Computed values

Formula  Symmetry  Case  Method  Remark  Result
zincite (OZn)  -  silver–sulfur complex (Ag_Zn–S_O), charge 0, spin 1/2, about C3v symmetry, nucleus: Zn with 4 O at 1.97 to 2.02 Å, 4.69 Å from the atom with the most spin  PBEsol on HSE06 geometries  -  ⁶⁷Zn quadrupolar coupling constant CQ 6.81 MHz; Voronoi atomic spin population ρ 0.006 electrons
single sheet of h-BN  -  reaction H2O → OH* + H* (dissociative adsorption), cell area 1.35 nm²  r²SCAN+rVV10  charges from the smooth valence density  AIM charge of the reacting B atom in the transition structure 2.30 e; AIM charge of the reacting N atom in the transition structure -2.14 e; AIM charge of the reacting O atom in the transition structure -1.33 e; AIM charge of the reacting H atom in the transition structure 0.55 e
amorphous In-Ga-Zn oxide (In:Ga:Zn = 2:1:3)  -  O atom (bonded to 3 In and 1 Zn; 2.94 Å from the defect) at interstitial H (charge -1; as H on metal; nearest metals Zn at 1.7 Å, Zn at 1.7 Å, Zn at 2.6 Å, Zn at 2.7 Å and Zn at 3.0 Å)  r²SCAN  such values missed their lab check; a learned potential made the glass; usually not the lowest form at this charge; includes a lasting rearrangement of the glass  C_Q (e²qQ/h) of ¹⁷O -1.59 MHz; electric-field-gradient (EFG) asymmetry η 0.57
interstitial H in amorphous In-W-O with an In/W atomic ratio of 14/1  -  EF at the CBM, referenced to ½H₂  HSE06  a learned potential made the glass; not checked against measurements; single trapped electrons weren't searched, and may be lower in hybrids; some of its traps are shallow in r2SCAN, and may ionise in a larger cell  σ(E_f) over sites, q = -1 0.39 eV
alpha-Al₂O₃  R3̄c, no. 167  silicon–silicon complex (Si_Al–Si_Al), charge -1, spin 1/2, about C3 symmetry, nucleus: Al with 6 O at 1.84 to 2.01 Å, 4.37 Å from the atom with the most spin, mean of 3 alike  HSE06  this charge is never the stable one  ²⁷Al quadrupolar coupling constant 3.12 MHz; EFG asymmetry (Vxx − Vyy)/Vzz 0.25; Voronoi atomic spin population ρ 0.003 electrons; l = 0 projected spin population in the atom's PAW sphere 0.001 electrons; spin-up minus spin-down p occupation in the atom's PAW sphere 0.001 electrons
the gas-phase protolysis Al(CH3CH(CH3)O)(CH3)2 + N2H4 → Al(CH3CH(CH3)O)(NH2NH)(CH3) + CH4  -  -  ωB97M-V//ωB97X-D3(BJ)  this method missed its lab check on activation energies  enthalpy of activation at 298 K (singlet pathway, from separated reactants) 22.4 kJ/mol
WS2  -  recoiling S atom, 2H polytype, bonded to 3 W, 150-atom cell at 0 K, at r2SCAN+rVV10's lattice, kicked along [-1 0.04 0.96 0.42], 4° from pointing at a bonded neighbour, on a line that passes 0.2 Å from the W atom 2.4 Å ahead, one trajectory after a recoil of 17.2 eV  PBEsol on r²SCAN geometries  not checked against measurements  trajectory's peak potential energy above that of the defect-free crystal 14.74 eV
O interstitial near the SiO₂–Si(111) interface  -  0.7 Å deep in the Si from interface 2, bonds to 2 Si at charge 0 vs. 2 Si at charge -2  HSE06  one site in one model; one charge is only metastable; its rebonding leaves an atom further out short of a bond; the defect moves or rebonds away from this site; its depth differs with its charge; this method missed its lab check; includes rebonding  configuration coordinate displacement ΔQ for the 0/-2 transition 18.3 amu^½ Å
Zn_Al near the a-Al₂O₃/a-InGaZn₄O₇ interface  -  d = 5.1 Å from interface 2 into a-Al₂O₃, local coordination 5 × O  r²SCAN  one site in one model; a metastable level in HSE06; the same calculation in HSE06 missed its lab check  defect level (0/-1) above EV of a-InGaZn₄O₇ 0.34 eV
HBr on the (0001) face of β-Si₃N₄ carrying 6.0 Si–H and 6.0 NH per square nanometre  -  non-dissociative adsorption, θ = 0.67 nm⁻²  r²SCAN+rVV10  at best metastable, as a reacted form is lower in r2SCAN+rVV10  total Bader charge summed over the adsorbate atoms, net of nuclear charge -0.10 e; adsorbate-induced shift of the vacuum level 0.56 eV
reaction PtO(Cp)* → PtO* + (Cp)* on Pt(111)  -  -  harmonic transition-state theory on optB88-vdW//rev-vdW-DF2  the same calculation in rev-vdW-DF2 missed its lab check on barriers  log10 of the reverse reaction rate per site in s⁻¹ at unit coverages and 300 °C 4.2
an intermediate of the gas-phase ligand exchange ReF6 + AlH(CH3)2 → ReHF5 + Al(CH3)2F  -  doublet, with both the old and the new bonds  ωB97X-D3(BJ)  -  entropy with respect to the infinitely separated reactants (298 K, 1 bar) -166.4 J/(mol K); Re–Al distance for the extra bond between the two reactants 3.06 angstrom; Mayer bond order for the additional inter-reactant Re-Al bond 0.14; Hirshfeld charge of the first reactant fragment -0.24 e; net spin population (α − β) on the first reactant moiety 1.01
a-In-Zn-O (cation ratio In:Zn = 5:1)  -  O atom (of a hydroxyl; neighbours In at 2.14 Å (which has 4 O), In at 2.20 Å (5 O), In at 2.58 Å (6 O); H at 1.002 Å; 1.0 Å from the defect) at an O vacancy holding two H (charge +2; as one H on metal and a hydroxyl; the missing O was bonded to 3 In; nearest metals In at 1.9 Å, In at 2.2 Å, In at 2.7 Å, In at 3.1 Å and In at 3.3 Å)  r²SCAN  such values missed their lab check; a learned potential made the glass  C_Q (e²qQ/h) of ¹⁷O -3.74 MHz; electric-field-gradient (EFG) asymmetry η 0.54
diffusion of the interstitial N in bulk NiAl  -  -  GGA-PBEsol  the same calculation in r2SCAN missed its lab check  migration energy 0.51 eV
CHCHN(a) → C₂H₂(a) + N(a) on CoSi₂(110)-Co/Si  -  -  r²SCAN+rVV10//rev-vdW-DF2  not checked against measurements  energy of reaction with all species adsorbed separately 0.27 eV
HfSiO4 on Si(001)  -  O atom (bonded to 2 Si at 1.61 to 1.68 Å with an angle of 135°; 1.6 Å from the defect's centre; 0.1 Å into the Si from the interface) at a Si dangling bond (backed by two Si and one O) (charge +1; 1.0 Å into the Si from the interface) in a stack  r²SCAN ΔSCF on HSE06 geometries  atoms' shifts narrowly missed their lab check; one small model of the interface; includes this model's interface dipole  ΔBE(O 1s) vs. the interior mean of defect-free amorphous HfSiO₄ 0.31 eV
reaction of BCl₂F with HF to form BClF₂ and HCl in the gas phase  -  -  r²SCAN-D4//ωB97X-D3(BJ)  -  heat of reaction ΔH at 298 K -65.9 kJ/mol
homogeneous gas reaction in which WHCl₄ and BH₃ swap ligands to yield WH₂Cl₃ and BH₂Cl  -  -  ωB97X-D3(BJ)  a structure keeps a stray imaginary mode  S(products) − S(reactants) at 298 K and 1 bar 27.3 J/(mol K); ZPE contribution to the enthalpy of reaction 0.3 kJ/mol
Hf₀.₂₅Zr₀.₇₅O₂:Sc (Pca2₁, 12.5% cation-site substitution, 3.12% of O sites vacant for charge balance)  -  relaxed lattice parameters and positions (zero stress), one Zr₂₁Hf₇Sc₄O₆₂ SQS, no configurational averaging  GGA-PBEsol  -  tr(ε^S)/3 (static, relative) 31.5; static k value along the long a-axis at fixed strain 22.2; low-frequency dielectric constant along [010], clamped cell 27.7; εcc(0) at fixed strain, c being the polar axis 44.5
dissociation of adsorbed CH₃CH₂I into adsorbed C₂H₅ and I on Cl-precovered Mo(110) (8.9 Cl atoms per nm²)  -  supercell area of 1.12 nm²  harmonic transition-state theory on rev-vdW-DF2  this method missed its lab check on clean surfaces' barriers; the barrier may be too high, as the path starts above the reactants' lowest state; the saddle is mainly another motion than the bond's breaking  log10 kf(200 °C) in s⁻¹ -3.1; log10 kf(300 °C) in s⁻¹ -0.4; log10 kf(400 °C) in s⁻¹ 1.4; log10 of the reactive sticking probability at 300 °C, assuming no blocking by the layer -14.2
bare α-quartz SiO₂(0001), dangling bonds closed as Si–O–Si bridges  -  etch step (*O)2SiF2 + HF(g) + NH3(g) → (*O)SiF3 + *OH + NH3(g) (HF breaking the Si-O back bond, with NH3 as the proton's relay; once the site has reacted with 2 HF), cell area 1.44 nm²  HSE06-D3(BJ)//r²SCAN+rVV10 with a ωB97M-V cluster correction  r2SCAN+rVV10 missed its lab check on barriers; a barrierless path may exist; a higher saddle may lie on the way; the saddle covers only a later part of the step  Ea from the start of the path 0.35 eV; TS energy relative to isolated reactants -0.91 eV
reaction MeCpH* → (MeCp)* + H* on Si-terminated ZrSi2(021) (axes c < a < b)  -  MeCpH: 1-methylcyclopentadiene  optB88-vdW//rev-vdW-DF2  the same calculation in rev-vdW-DF2 missed its lab check  forward barrier Ea,fwd, referenced to the adsorbed reactant 0.79 eV; saddle-point energy with respect to the gaseous reactant -0.68 eV
gas-phase insertion SiH(N(CH3)2)3 + GeH2 → CH3N(CH3)Si(GeH3)(N(CH3)2)N(CH3)CH3  -  -  PBE0-D3(BJ)//ωB97X-D3(BJ)  the same calculation in ωB97M-V missed its lab check on activation energies  enthalpy of activation at 298 K (singlet pathway, from separated reactants) -58.1 kJ/mol
wurtzite AlN  P63mc  Y on Al's site next to a vacancy of Al, charge 0, spin 3/2, about Cs symmetry, nucleus: Y with 5 N at 2.15 to 2.61 Å, part of the defect, 4.28 Å from the atom with the most spin  DD-PBE0 on HSE06 geometries  -  Voronoi atomic spin population ρ 0.001 electrons